Calculated properties

| compound | symmetry | system | theory | remark | ΔE_sub [eV] |
|---|---|---|---|---|---|
| orthorhombic PtRh2Zr5 | Fmmm, orthorhombic | Fe dopant on a Rh site, on 1 of 8 sublattice sites | r2SCAN+rVV10 | doubtful: it includes the strain energy of another functional's geometry | 1.7 |
| orthorhombic WYC2 | Pnma, orthorhombic | B dopant on a C site (next to 2 W), on 1 of 16 sublattice sites | PET-OMAD-S (machine-learned potential) | - | 0.4 |
| LaPt2Ag3 | P6/mmm | Y substituting for La, 1 in 6 | HSE | - | 0.3 |
| cubic AuNb3 | Pm-3n, cubic | In dopant on an Au site, on 1 of 8 sublattice sites | r²SCAN | - | 0.3 |
| hexagonal indium bismuthide | P-6m2, hexagonal | Ge dopant on an In site, on 1 of 18 sublattice sites | MACE-MPA-0 (machine-learned potential) | - | 0.5 |
| τ-manganese aluminum | P4/mmm, tetragonal | Sb dopant on a Mn site, on 1 of 16 sublattice sites | r2SCAN+rVV10 | - | 2.3 |
| tetragonal Ta4BaO6 | P4/mmm, tetragonal | Zr dopant on a Ba site, on 1 of 4 sublattice sites | r²SCAN | - | 4.5 |
| D022 Pd3Ta | - | Ni dopant on a Ta site, on 1 of 9 sublattice sites | r²SCAN | - | 1.8 |
| L12 Rh3Ti | - | Sb dopant on a Rh site, on 1 of 24 sublattice sites | DFT-LDA | doubtful: it includes the strain energy of another functional's geometry | -0.7 |
| hexagonal MoTiN2 | P63/mmc, hexagonal | Nb dopant on a Mo site, on 1 of 8 sublattice sites | r²SCAN | - | -1.7 |
| trigonal Fe5MnGe3 | P-31m, trigonal | Co dopant on a Mn site (8-fold site), on 1 of 4 sublattice sites | r²SCAN | doubtful | -0.3 |
| Ag2CdSiS4 | Pmn21 | Bi substituting for S (site 1 of 3), 1 in 16 | AM05 | doubtful: it includes the strain energy of another functional's geometry | 2.4 |
| monoclinic SnGe3S2Te2 | Pm, monoclinic | P dopant on a S site (5-fold site), on 1 of 8 sublattice sites | DFT-LDA | doubtful: it includes the strain energy of another functional's geometry | 1.0 |
| orthorhombic Pb4Se3Te | Imm2, orthorhombic | Sb dopant on a Pb site (site 2 of 3), on 1 of 16 sublattice sites | r²SCAN | doubtful: this method may have relaxed the cell to another structure than the given one | 1.6 |
| orthorhombic Ag10LaSr | Pmmm, orthorhombic | Au dopant on an Ag site (site 2 of 5), on 1 of 20 sublattice sites | r²SCAN | - | -0.5 |
| monoclinic AlAg3 | C2/m, monoclinic | Ga dopant on an Al site, on 1 of 8 sublattice sites | HSE | doubtful: it includes the strain energy of another functional's geometry | 0.2 |